DFT results

At the DFT (PBEsol) level, In6P3AsSb2 in Pm shows an average In-site bond length (4 nearest neighbors) of 2.656 Å.

According to revPBE, Mg4In2SbAs in P4/mmm (on the lattice of Li4In2SbAs) (remark: doubtful) has a N(E) within ~0.2 eV of E_F of 0.468 states/eV per atom.

According to HSE06 hybrid DFT, a two-dimensional crystal of molybdenum dioxide (strained +4% along both in-plane axes) has a computed E_g (direct) of 2.440 eV.

At the DFT (PBEsol) level, Zn4S2SeTe in P1 (ordering with P1 symmetry, 58% of pairs unlike) (remark: doubtful: it includes the strain energy of another functional's geometry) shows an enthalpy of formation of -0.62 eV per atom.

At the r2SCAN meta-GGA level, InB2N3 in Cmc21 ((100) plane strained biaxially by +1.5%, remaining dimensions unchanged) shows a strain energy of 8.828 meV per atom and a mean biaxial stress (tension positive) of 10.85 GPa.

According to GFN1-xTB (tight binding), Si5C3Ge2 in R3m ((0001) plane strained biaxially by +3%) has a V/N of 16.0 Å³ per atom.

At the DFT (PBE) level, FeCoPtNi in Pmmm shows a wavenumber of the lowest-lying optical phonon at the Brillouin zone centre (negative if imaginary) of 128.2 cm⁻¹.

At the RPBE level, rock-salt TiN in Fm-3m (remark: without LO-TO splitting) shows a highest Γ-point phonon frequency of 487 cm⁻¹.

According to MACE-MPA-0 (machine-learned potential), Zn4PdPtLi2 in R-3m has an isotropic shear modulus μ (Hill approximation) of 23.12 GPa, an E_Hill of 63.91 GPa, a C11 of 154.6 GPa, a C12 of 68.56 GPa, a C13 of 47.83 GPa and a C33 of 175.1 GPa.

At the PET-OMAD-S (machine-learned potential) level, GeBiInTe4 in I-4m2 shows a V/N of 30.7 Å³ per atom.

According to DFT (PBEsol), Zn4SSeTe2 in P3m1 has a V/N of 24.2 Å³ per atom.

At the DFT-LDA level, Al2NiLi in Fm-3m shows a N(E) within ~0.2 eV of E_F of 0.242 states/eV per atom and an average Fermi velocity of 9.383 10⁵ m/s.